formula & system & functional & remark & quadrupole coupling C_Q of ¹⁷O [MHz] \\
\hline
amorphous In-Ga-Zn-O (In:Ga:Zn = 2:1:3) & O atom (bonded to 2 In, 1 Ga and 1 Zn at 1.89 to 2.30 Å), defect-free, melt-quenched sample 7 & r²SCAN with semicore states & such values missed their lab check; a learned potential made the glass; the sign means little, as η is near 1 & 1.21 \\